zircon-type hafnium silicate, B atom occupying a Si lattice site complexed with a P atom occupying a Si lattice site, charge +1, spin 1/2, about Cs symmetry, nucleus: O with 1 B at 1.46 Å and 2 Hf at 2.15 to 2.20 Å, 2.5 Å from the atom with the most spin, mean of 2 alike
functional: r²SCAN on HSE06 geometries
quadrupolar coupling constant χ of oxygen-17: -3.44 MHz
spin-up minus spin-down electron count in the atom's Voronoi cell: 0.070 electrons

monoclinic gallium oxide, C atom occupying an O lattice site complexed with a S atom occupying an O lattice site, charge +1, spin 1/2, on the O site with 3 Ga at a mean 1.91 Å and the O site with 3 Ga at a mean 1.91 Å, about C1 symmetry, nucleus: O with 3 Ga at 1.84 to 1.92 Å, 2.9 Å from the atom with the most spin
functional: r²SCAN on HSE06 geometries
remark: this charge is never the stable one
quadrupolar coupling constant χ of oxygen-17: 6.43 MHz
spin-up minus spin-down electron count in the atom's Voronoi cell: 0.031 electrons